## reaction BaCl₂(g) + e⁻ → BaCl⁺(g) + Cl(g) + 2e⁻
CCSD(T)//ωB97X-D3(BJ) results
remark: not checked against measurements
thermochemical threshold energy at 0 K: 9.93 eV

## missing In atom near the interface of amorphous Al₂O₃ with amorphous In₃GaZn₂O₈, 2.3 angstroms inside the In₃GaZn₂O₈ (amorphous) from interface 1
HISS results
remark: one site in one model; the glass itself may hold the carrier; includes a wider rearrangement of the stack; the same calculation in HSE06 missed its lab check
transition level above valence band of amorphous In3GaZn2O8 (-1/-3): 2.62 eV

## capacitor stack at 0 V (film: wurtzite GaN (0001), both electrodes: B-terminated TiB₂ (0001)), 8-cation-layer film, TiB₂ electrodes (AlB₂ structure) strained to the film's lattice, monodomain, sharp interfaces
HSE06 band edges on the r²SCAN+rVV10 line-up results
remark: this method missed its lab check; the electrode is strained by up to 5.2%; carriers spilled into the film in r2SCAN+rVV10, so barriers and fields reflect a pinned band edge, not the interface; in GaN, electron barriers came out too high and hole barriers too low
electron barrier (interface that the polarization points away from): 0.28 eV
electron barrier (interface that the polarization points toward): 1.73 eV
hole barrier (interface that the polarization points away from): 2.94 eV
hole barrier (interface that the polarization points toward): 1.49 eV

## ZrHfO₄ (space group Pc), hafnium-site lanthanum, ordered alloy, lowest-energy configuration for each charge state
r²SCAN results
remark: not checked against measurements
lowest principal value of the elastic dipole (positive if it expands the crystal) (charge -1, Fermi level at the valence band top): 15.8 eV
middle principal value of the elastic dipole (positive if it expands the crystal) (charge -1, Fermi level at the valence band top): 19.3 eV
highest principal value of the elastic dipole (positive if it expands the crystal) (charge -1, Fermi level at the valence band top): 25.1 eV

## aqueous cleavage of the Si-O bond of Si(CH3)2-O in the ring Si(CH3)2O(SiH2O)2 (a cluster model of a low-k organosilicate) by water (helped by H3PO4), 3 extra explicit H2O, [etchant] = 1 M, direct route, no adduct
LC-ωPBE-D3(BJ)/SMD//B3LYP-D4 results
remark: this method missed its lab check; the change with temperature is unreliable
log10 of the Eyring rate per bond in s⁻¹ (80 °C, 1 mol/L of etchant): -2.1
log10 of the Eyring rate per bond in s⁻¹ (160 °C, 1 mol/L of etchant): -1.2

## HfO2 (space group Pca21), Ta on Hf's site, net spin 1 μB at charge -2 and 0 μB at charge -3, in a metastable form at charge -3
DD-r²SCAN results
remark: one charge is never the lowest (negative U); such barriers missed their lab check, and real ones can be far lower
classical capture barrier from the configuration-coordinate curves (electron capture at charge -2): 0.01 eV
Marcus capture barrier (electron capture at charge -2): 0.01 eV

## gaseous SnO(OH)2, name: dihydroxooxotin
binary-encounter-Bethe (BEB) theory on Hartree-Fock orbitals with an ωB97M-V threshold results
remark: not checked against measurements
electron-impact ionization rate coefficient (Maxwellian electrons, kT = 2 eV): 1.3e-16 m³/s
electron-impact ionization rate coefficient (Maxwellian electrons, kT = 3 eV): 1.2e-15 m³/s
electron-impact ionization rate coefficient (Maxwellian electrons, kT = 5 eV): 8.6e-15 m³/s
electron-impact ionization rate coefficient (Maxwellian electrons, kT = 10 eV): 4.9e-14 m³/s

## Co (0001), bare, tricarbonyl(trimethylenemethane)ruthenium adsorbed on a full inhibitor layer of butanethiol (bound by BuSH → C4H9S* + ½ H2; 6.1 per nm²), A = 1.47 nm² per cell
r²SCAN+rVV10 results
shortest distance from the molecule's O to an inhibitor's H: 2.60 Å
height of the precursor's Ru above the undisturbed layer's top heavy atom: 3.9 Å
net Bader charge of the adsorbed molecule: -0.01 e

## gaseous MoH(NH2)Cl4
ωB97X-D3(BJ) results
remark: a species has a lower, rearranged form
dipole moment: 2.25 D

## a-Al₂O₃ with an OH site density of 7.2 sites/nm², reaction HfCpCl3 → Hf(C5H5)Cl2* + Cl* (with one of the surface's OH pulled off it and onto the Hf in the product's settled form; HfCpCl3 = trichloro(cyclopentadienyl)hafnium), A = 1.11 nm² per cell
rev-vdW-DF2//r²SCAN+rVV10 results
remark: not checked against measurements; one patch of a glass that a learned potential made; other bonds change too; the slab has a lower form
reaction energy (from the separated reactants to the adsorbed products, with the surface annealed): -1.19 eV

## clean p(2×2)-reconstructed Si(100) surface with asymmetric dimers, band of the rock of CH3 bonded to N (the 2nd highest in wavenumber of 3 such; one mode per cell) at the reacting site after the step SiMe3(NMe2) → SiMe3* + NMe2*, in-plane cell area of 1.2 nm²
GGA-PBEsol results
remark: not checked against measurements; the product may have lower forms; rough, from few k-points
infrared intensity (per cell, summed over both in-plane directions): 1.3 km/mol

## amorphous In-Zn oxide (In:Zn = 2:1), O atom (bonded to 2 In and 1 Zn at 1.95 to 2.16 Å), defect-free, quenched sample 1
r²SCAN results
remark: such values missed their lab check; a learned potential made the glass
quadrupole coupling C_Q of ¹⁷O: 4.99 MHz
field-gradient asymmetry η: 0.59